DFT results

compound; case; functional; remark; energy of the transition state relative to the final state [eV]
an N dangling bond (backed by two Si) near the interface of SiO2 on Si3N4; 4.9 Å into the amorphous Si3N4 from interface 1, total charge +1, reaction: N-H → bare N + H on a nearby anion; DFT-r2SCAN; "one path at one site in one model; the products have a lower arrangement; not checked against measurements"; 0.58